Formula  Case  Theory  Remark  Result
non-crystalline In-Ga oxide of metal composition In:Ga = 2:1  O atom (bonded to 3 In and 1 Ga; to 2 In and 1 Ga without the defect; 2.85 Å from the defect) at interstitial H (charge -1; as H on metal; nearest metals In at 1.8 Å, Ga at 2.5 Å, Ga at 2.8 Å, Ga at 2.9 Å and Ga at 3.0 Å)  LAK on r2SCAN geometries  such values missed their lab check; a learned potential made the glass; usually not the lowest form at this charge; includes a lasting rearrangement of the glass; the sign means little, as η is near 1  oxygen-17 quadrupolar coupling C_Q 3.17 MHz
amorphous 3:2:1 indium-gallium-zinc oxide  O atom (bonded to 4 In at 2.10 to 2.32 Å), pristine structure from quench run 6  LAK on r2SCAN geometries  such values missed their lab check; a learned potential made the glass  oxygen-17 quadrupolar coupling C_Q 1.23 MHz
non-crystalline In-Zn oxide of metal composition In:Zn = 1:5  O atom (bonded to 1 In and 2 Zn at 1.89 to 2.07 Å), pristine structure from quench run 4  LAK on r2SCAN geometries  such values missed their lab check; a learned potential made the glass; the sign means little, as η is near 1  oxygen-17 quadrupolar coupling C_Q 3.08 MHz
non-crystalline Ga-Zn oxide of metal composition Ga:Zn = 1:1  O atom (bonded to 1 Ga and 2 Zn; 3.14 Å from the defect) at an O vacancy (charge 0; the missing O was bonded to 1 Ga and 3 Zn; nearest metals Zn at 1.6 Å, Zn at 1.6 Å, Zn at 1.9 Å, Ga at 2.2 Å and Ga at 3.2 Å)  DFT (r2SCAN)  such values missed their lab check; a learned potential made the glass  oxygen-17 quadrupolar coupling C_Q 5.19 MHz; EFG tensor asymmetry 0.69
amorphous Ga2O3  O atom (bonded to 3 Ga at 1.81 to 2.05 Å), pristine structure from quench run 7  LAK on r2SCAN geometries  such values missed their lab check; a learned potential made the glass  oxygen-17 quadrupolar coupling C_Q 4.43 MHz
non-crystalline Ga-Zn oxide of metal composition Ga:Zn = 1:5  O atom (bonded to 1 Ga and 2 Zn; to 1 Ga and 3 Zn without the defect; 2.52 Å from the defect) at an O vacancy holding two H (charge 0; as two H on metals; the missing O was bonded to 1 Ga and 3 Zn; nearest metals Zn at 1.6 Å, Ga at 2.0 Å, Zn at 2.2 Å, Zn at 2.3 Å and Ga at 3.3 Å)  LAK on r2SCAN geometries  such values missed their lab check; a learned potential made the glass  oxygen-17 quadrupolar coupling C_Q 4.60 MHz
non-crystalline Ga-Zn oxide of metal composition Ga:Zn = 5:1  O atom (bonded to 4 Ga at 1.83 to 2.34 Å), pristine structure from quench run 8  r2SCAN with semicore states  such values missed their lab check; a learned potential made the glass  oxygen-17 quadrupolar coupling C_Q -3.72 MHz
amorphous 1:1:4 indium-gallium-zinc oxide  O atom (bonded to 2 In and 2 Zn; 2.60 Å from the defect) at an O vacancy holding two H (charge 0; as two H on metals; the missing O was bonded to 2 In and 2 Zn; nearest metals In at 2.0 Å, Zn at 2.1 Å, Zn at 2.2 Å, In at 2.9 Å and Ga at 3.1 Å)  LAK on r2SCAN geometries  such values missed their lab check; a learned potential made the glass; the sign means little, as η is near 1  oxygen-17 quadrupolar coupling C_Q 2.47 MHz
amorphous In-Ga-Zn oxide (In:Ga:Zn = 2:1:3)  O atom (bonded to 1 In, 1 Ga and 2 Zn; 2.95 Å from the defect) at an O vacancy (charge 0; the missing O was bonded to 2 In and 1 Zn; nearest metals Zn at 1.3 Å, In at 2.1 Å, In at 2.2 Å, Ga at 2.9 Å and Ga at 3.0 Å)  HSE06 on r2SCAN geometries  such values missed their lab check; a learned potential made the glass  oxygen-17 quadrupolar coupling C_Q 2.05 MHz
amorphous In-Ga-Zn oxide (In:Ga:Zn = 1:4:1)  O atom (bonded to 2 In and 1 Ga; 3.85 Å from the defect) at interstitial H (charge +1; as a hydroxyl; nearest metals Ga at 2.4 Å, Zn at 2.5 Å, Ga at 3.1 Å, Ga at 3.2 Å and Ga at 3.3 Å)  LAK on r2SCAN geometries  such values missed their lab check; a learned potential made the glass; includes a lasting rearrangement of the glass  oxygen-17 quadrupolar coupling C_Q 4.71 MHz
non-crystalline In-Ga oxide of metal composition In:Ga = 1:2  O atom (bonded to 3 Ga; to 1 In and 2 Ga without the defect; 2.58 Å from the defect) at an O vacancy (charge +2; the missing O was bonded to 1 In and 2 Ga; nearest metals Ga at 2.1 Å, Ga at 2.4 Å, Ga at 2.8 Å, In at 3.2 Å and Ga at 3.4 Å)  DFT (r2SCAN)  such values missed their lab check; a learned potential made the glass; includes a lasting rearrangement of the glass  oxygen-17 quadrupolar coupling C_Q 6.32 MHz; EFG tensor asymmetry 0.66
non-crystalline Ga-Zn oxide of metal composition Ga:Zn = 2:1  O atom (neighbours Ga at 1.83 Å (which has 4 O), Ga at 1.88 Å (5 O), Ga at 1.91 Å (4 O); 3.2 Å from the defect) at an O vacancy (charge 0; the missing O was bonded to 2 Ga and 1 Zn; nearest metals Ga at 1.5 Å, Ga at 1.6 Å, Zn at 3.3 Å, Ga at 3.3 Å and Ga at 3.5 Å)  HSE06 on r2SCAN geometries  such values missed their lab check; a learned potential made the glass  oxygen-17 quadrupolar coupling C_Q 4.68 MHz; EFG tensor asymmetry 0.37
amorphous In-Ga-Zn oxide (In:Ga:Zn = 1:2:1)  O atom (bonded to 2 In and 2 Zn; 2.60 Å from the defect) at an O vacancy (charge 0; the missing O was bonded to 1 In and 2 Ga; nearest metals Ga at 1.5 Å, Ga at 1.8 Å, In at 2.9 Å, In at 2.9 Å and Zn at 3.2 Å)  DFT (r2SCAN)  such values missed their lab check; a learned potential made the glass  oxygen-17 quadrupolar coupling C_Q 2.62 MHz; EFG tensor asymmetry 0.23
amorphous 1:3:2 indium-gallium-zinc oxide  O atom (bonded to 1 In, 1 Ga and 1 Zn; 3.47 Å from the defect) at an O vacancy with one H 2.5 Å away (charge -1; as H on metal; the missing O was bonded to 2 In, 1 Ga and 1 Zn; the metals nearest to the vacant site are In at 1.8 Å, In at 1.9 Å, Ga at 2.3 Å, Zn at 2.5 Å and Zn at 3.7 Å)  DFT (r2SCAN)  such values missed their lab check; a learned potential made the glass; metals trap two of the electrons, and in HSE06 such forms are almost never as stable as charge +1  oxygen-17 quadrupolar coupling C_Q 4.91 MHz; EFG tensor asymmetry 0.61
amorphous 10:1:1 indium-gallium-zinc oxide  O atom (bonded to 3 In; to 4 In without the defect; 3.38 Å from the defect) at an O vacancy (charge +2; the missing O was bonded to 2 In and 1 Zn; nearest metals Zn at 1.7 Å, In at 2.5 Å, In at 2.6 Å, In at 3.4 Å and In at 3.5 Å)  LAK on r2SCAN geometries  such values missed their lab check; a learned potential made the glass  oxygen-17 quadrupolar coupling C_Q 4.91 MHz
amorphous In-Ga oxide (In:Ga = 1:5)  O atom (bonded to 2 In and 1 Ga at 1.93 to 2.25 Å), defect-free, quenched sample 3  LAK on r2SCAN geometries  such values missed their lab check; a learned potential made the glass  oxygen-17 quadrupolar coupling C_Q -2.38 MHz
amorphous 2:1:2 indium-gallium-zinc oxide  O atom (bonded to 2 In, 1 Ga and 1 Zn; 2.71 Å from the defect) at an O vacancy holding one H (charge -1; as H on metal; the missing O was bonded to 1 Ga and 3 Zn; nearest metals Zn at 1.7 Å, Ga at 2.1 Å, Zn at 2.5 Å, Zn at 2.8 Å and In at 2.8 Å)  LAK on r2SCAN geometries  such values missed their lab check; a learned potential made the glass; it may ionize in a larger cell; metals trap two of the electrons, and in HSE06 such forms are almost never as stable as charge +1  oxygen-17 quadrupolar coupling C_Q -2.28 MHz
non-crystalline In-Ga oxide of metal composition In:Ga = 3:1  O atom (bonded to 3 In at 2.07 to 2.19 Å), pristine structure from quench run 8  r2SCAN with semicore states  such values missed their lab check; a learned potential made the glass  oxygen-17 quadrupolar coupling C_Q 4.82 MHz
amorphous In-Ga oxide (In:Ga = 1:1)  O atom (bonded to 1 In and 2 Ga at 1.88 to 2.26 Å) (the lower in coupling of 2 such), defect-free, quenched sample 5  r2SCAN with semicore states  such values missed their lab check; a learned potential made the glass  oxygen-17 quadrupolar coupling C_Q 3.10 MHz
non-crystalline In-Zn oxide of metal composition In:Zn = 1:3  O atom (bonded to 2 In and 2 Zn; 3.31 Å from the defect) at an O vacancy holding two H (charge +2; as one H on metal and a hydroxyl; the missing O was bonded to 3 In and 1 Zn; nearest metals Zn at 1.7 Å, In at 2.0 Å, In at 2.6 Å, In at 3.0 Å and In at 3.6 Å)  LAK on r2SCAN geometries  such values missed their lab check; a learned potential made the glass; the sign means little, as η is near 1  oxygen-17 quadrupolar coupling C_Q -2.29 MHz
non-crystalline Ga-Zn oxide of metal composition Ga:Zn = 1:2  O atom (bonded to 3 Zn at 1.91 to 1.95 Å), pristine structure from quench run 4  r2SCAN with semicore states  such values missed their lab check; a learned potential made the glass  oxygen-17 quadrupolar coupling C_Q 2.57 MHz
non-crystalline In-Zn oxide of metal composition In:Zn = 2:1  O atom (bonded to 2 In and 1 Zn; 3.50 Å from the defect) at an O vacancy holding one H (charge -1; as H on metal; the missing O was bonded to 3 In; nearest metals In at 1.8 Å, In at 2.1 Å, In at 2.7 Å, In at 3.5 Å and In at 3.6 Å)  HSE06 on r2SCAN geometries  such values missed their lab check; a learned potential made the glass; it may ionize in a larger cell; metals trap two of the electrons, and in HSE06 such forms are almost never as stable as charge +1  oxygen-17 quadrupolar coupling C_Q 5.33 MHz
amorphous 1:3:6 indium-gallium-zinc oxide  O atom (bonded to 4 Zn; 3.50 Å from the defect) at interstitial H (charge +1; as a hydroxyl; nearest metals Zn at 2.3 Å, Zn at 2.4 Å, Ga at 2.5 Å, Zn at 2.6 Å and Ga at 2.7 Å)  LAK on r2SCAN geometries  such values missed their lab check; a learned potential made the glass  oxygen-17 quadrupolar coupling C_Q -1.41 MHz
amorphous In-Zn oxide (In:Zn = 5:1)  O atom (bonded to 2 In and 1 Zn; to 3 In and 1 Zn without the defect; 3.67 Å from the defect) at interstitial H (charge +1; as a hydroxyl; nearest metals In at 2.6 Å, In at 2.6 Å, In at 2.6 Å, In at 2.8 Å and Zn at 2.8 Å)  DFT (r2SCAN)  such values missed their lab check; a learned potential made the glass; includes a lasting rearrangement of the glass  oxygen-17 quadrupolar coupling C_Q 5.37 MHz; EFG tensor asymmetry 0.42